Computed values

* Ga$_{4}$NPAs$_{2}$ [Pmm2, no. 25]: PBE+D3(BJ) mean density of states in a window of roughly ±0.2 eV centred on E$_{F}$ 0.193 states/eV per atom
* HgV2P4O14 [P-1], -1% biaxial strain in the (010) plane: DFT (PBE) net magnetic moment μ 0.11 Bohr magnetons per atom